Compound	Space group	System	Method	Energy relative to the unstrained structure [meV/atom]	Mean in-plane normal stress in the tension-positive convention [GPa]
indium nitride	-	-1.5% biaxial strain in the (10-10) plane	DFT-PBE	5.101	-3.199
SnGeSi6O16	C2	+2% biaxial strain in the (010) plane, other dimensions held	DFT-PBEsol	1.011	0.770